cubic La3Lu(1 1 1) slab in Pm-3m; DFT-PBE; surface energy 0.81 J/m2
hexagonal Cs2Pt3CdTl4(0001) slab in P63/mmc; DFT-r2SCAN; surface energy 0.06 J/m2
hexagonal sodium fluoride(10-11) slab in P63/mmc; DFT-r2SCAN; surface energy 0.70 J/m2
CsCl-type ruthenium monosilicide(1 0 0) slab in Pm-3m; r²SCAN+rVV10; surface energy 2.24 J/m2
Pb5Sn4Te10 in R-3m, (0001) surface; DFT-r2SCAN; surface energy 0.07 J/m2
cubic Li2PdSb(1 1 1) slab in Fm-3m; DFT-r2SCAN; surface energy 0.56 J/m2
PaOs3 in Pm-3m, (111) surface; DFT-PBE; surface energy 2.06 J/m2
tetragonal KNi2Si2(0 0 1) slab in I4/mmm, alternative termination, non-spin-polarized; DFT-PBE; surface energy 0.51 J/m2
PaN in Fm-3m, (331) surface; DFT-PBE; surface energy 2.10 J/m2
hexagonal Ti2CuN(0001) slab in P63/mmc; DFT-r2SCAN; surface energy 1.93 J/m2
B2 RhIn(2 2 1) slab; r²SCAN+rVV10; surface energy 1.76 J/m2
orthorhombic LaGaO3 in Pnma, (100) surface; DFT-r2SCAN; surface energy 1.35 J/m2